Computed values

With HSE06 ΔSCF on r2SCAN geometries, we obtain for a metal with a share of the trapped electrons at interstitial H (charge -1; with two electrons trapped on metals) in amorphous In-Ga-Zn oxide (In:Ga:Zn = 1:4:1) (remark: not checked against measurements; a learned potential made the glass; some sites may ionize in a larger cell; some sites aren't minima in HSE06; most sites include a lasting rearrangement of the glass; most sites are probably less stable than at charge +1) a 1σ width of the In 3d core-level shift (CLS) distribution for the 33 sites where that species is In of 0.29 eV.

With r2SCAN ΔSCF, we obtain for the metal atom (of those within 4 Å) whose 1s level changes most at an O vacancy (charge +2) in amorphous In-Zn mixed oxide with a molar In-to-Zn ratio of 1:1 (remark: not checked against measurements; a learned potential made the glass; some sites aren't minima in HSE06; some sites include a lasting rearrangement of the glass) a 1σ width of the In 3d core-level shift (CLS) distribution for the 15 sites where that species is In of 0.27 eV.

With HSE06 ΔSCF on r2SCAN geometries, we obtain for a metal with a share of the trapped electrons at an O vacancy holding one H (charge -1; with two electrons trapped on metals) in amorphous In-Ga-Zn oxide (In:Ga:Zn = 1:3:6) (remark: not checked against measurements; a learned potential made the glass; most sites may ionize in a larger cell; some sites aren't minima in HSE06; some sites include a lasting rearrangement of the glass; most sites are probably less stable than at charge +1) a 1σ width of the In 3d core-level shift (CLS) distribution for the 8 sites where that species is In of 0.34 eV.

Calculations on the nearest metal to an H on metal at an O vacancy holding one H (charge -1; with two electrons trapped on metals) in a-InGaZnO (In:Ga:Zn = 2:1:1) with LAK ΔSCF on r2SCAN geometries (remark: not checked against measurements; a learned potential made the glass; most sites may ionize in a larger cell; some sites include a lasting rearrangement of the glass; most sites are probably less stable than at charge +1) yield a 1σ width of the In 3d core-level shift (CLS) distribution for the 10 sites where that species is In of 0.20 eV and a 1σ width of the Zn 2p core-level shift (CLS) distribution for the 13 sites where that species is Zn of 0.29 eV.

With r2SCAN ΔSCF, we obtain for the nearest metal to an H on metal at an O vacancy holding one H (charge -1; with two electrons trapped on metals) in amorphous In-Ga mixed oxide with a molar In-to-Ga ratio of 3:1 (remark: not checked against measurements; a learned potential made the glass; most sites may ionize in a larger cell; some sites aren't minima in HSE06; most sites are probably less stable than at charge +1) a 1σ width of the In 3d core-level shift (CLS) distribution for the 7 sites where that species is In of 0.36 eV.

With r2SCAN ΔSCF, we obtain for the nearest metal to an H on metal at interstitial H (charge -1) in amorphous In-Ga-Zn oxide (In:Ga:Zn = 4:1:1) (remark: not checked against measurements; a learned potential made the glass; some sites aren't minima in HSE06; some sites include a lasting rearrangement of the glass; most sites probably have a lower form) a 1σ width of the In 3d core-level shift (CLS) distribution for the 15 sites where that species is In of 0.18 eV.